Computed values

According to Boltzmann equation in r2SCAN+U, K$_{2}$NaMnO$_{4}$ (Fddd, orthorhombic) has a mean width of the phonons, as a share of their frequency, at 300 K by the Boltzmann equation in r2SCAN+U of 19.99 %.

At the DFT (r2SCAN) level, La$_{6}$FeSn$_{2}$ (P$\bar{6}$2m, hexagonal) (wavelength: 633, thickness: 10) shows a yellowness b* of 0.0, a chroma C* of 2, a share of sunlight that a flat surface absorbs of 43 %, a transmittance of daylight through a film 10 nm thick of 24 %, a mean absorption of a small sphere in water from 400 to 700 nm of 16.2 μm² per μm³ and a mean absorption of a small sphere in water from 700 to 1350 nm of 4.2 μm² per μm³.

At the QSGW level, ZrSnF$_{6}$ (P2/c, monoclinic) shows a least direct gap by QSGW of 7.80 eV.

According to hybrid DFT (HSE06), Tl$_{3}$VO$_{4}$ (Imm2, orthorhombic) has a calculated least direct gap of 3.58 eV.